crystal	space group	case	method	surface energy [J/m²]
SrAgCuGeS4 (112)	I-4	-	r2SCAN+rVV10	0.67
Rh2Pd6ZnIn7	P4/mmm	(111) surface	r2SCAN+rVV10	1.32
B2 RuGa (221)	Pm-3m	-	DFT-r2SCAN	2.15
AgAu3Sc4O8 (11-20)	P63/mmc	-	DFT-r2SCAN	1.09